hydroxylated monoclinic HfO2(-111), with 2.3 terminal OH and 2.3 bridging OH per nm², surface Hf atom (bonded to 6 O, and to Cl of the adsorbate; 1.8 Å below the adsorbate-free surface's top heavy atom; one of 3 alike) beside reacted ZrCl4 (split into Cl3Zr (on Hf and O) and Cl (on Hf)), coverage 0.76 per nm²; r²SCAN ΔSCF on r²SCAN+rVV10 geometries (remark: its lab check passed, but had no case like this; other products may be lower; less sure for a transition metal in a compound); core-level Hf 4f7/2 binding-energy shift (relative to the substrate's own line) 0.09 eV; initial-state part of the Hf 4f7/2 shift (relative to the substrate's own line) 0.08 eV; final-state (screening) part of the Hf 4f7/2 shift (relative to the substrate's own line) 0.01 eV